Formula; Symmetry; System; Functional; Remark; Result
Cr2S3; P-31c; (2-1-14) surface; DFT (r2SCAN); -; ionization energy 5.63 eV
Sr16Cu8O23; P-1; -; Boltzmann equation in r2SCAN+U; -; mean width of the phonons, as a share of their frequency, in r2SCAN+U at 300 K 2.3 %
beta-CuNb2O6; -; -; r2SCAN+U; -; "shear modulus 68 GPa; Young's modulus 175 GPa"
rhombohedral Cd4ZnS5; No. 160; -; Boltzmann transport with scattering in proportion to the density of states (r2SCAN's bands fitted to HSE06's, with spin-orbit coupling); -; Seebeck coefficient with 10²¹ holes per cm³ at 600 K, with scattering in proportion to the density of states 68 μV/K
antiperovskite Er3TlC; No. 221; -; hybrid DFT (HSE06); 4f levels left out; theoretical band gap 0.00 eV
tetragonal Cs2In7Sb; No. 115; -; DFT (r2SCAN); -; "density 5.95 g/cm³; energy above competing phases 44 meV/atom; cohesive energy 2.32 eV/atom; states at Fermi level 0.46 per eV per atom"
Zn2TeS; R3m; temperature: 300, grain: 20, mass of: S, mass: 79.0; Boltzmann equation in r2SCAN+rVV10, with S's mass set to 79; -; "share of the lattice thermal conductivity that is tunnelling between modes at 300 K by the Boltzmann equation in r2SCAN, with one element's mass changed 0.89 %; share of the heat-carrying phonons' scattering that is by four-phonon collisions at 300 K by the Boltzmann equation in r2SCAN, with one element's mass changed 16.3 %; free path beyond which half of the heat is carried at 300 K by the Boltzmann equation in r2SCAN, with one element's mass changed 68.1 nm; lattice thermal conductivity along a at 300 K by the Boltzmann equation in r2SCAN, with one element's mass changed 9.91 W/(m K); lattice thermal conductivity along b at 300 K by the Boltzmann equation in r2SCAN, with one element's mass changed 9.91 W/(m K); lattice thermal conductivity along c at 300 K by the Boltzmann equation in r2SCAN, with one element's mass changed 9.33 W/(m K)"
rhombohedral Hf2CuAl3; No. 166; (11-23) surface plane; r2SCAN+rVV10; -; work function 4.16 eV